Calculated properties

Crystal, Space group, Case, Functional, DOS within ~0.4 eV of EF [states/eV per atom]
Sc3Pd2NiSn3, "P31m, no. 157", "Sb on the Sn site, substituted fraction x = 1/9", r²SCAN, 0.369
MgYScAl, "F-43m, no. 216", "neutral Al-on-Y antisite defect, supercell size: 32 atoms", r²SCAN, 0.633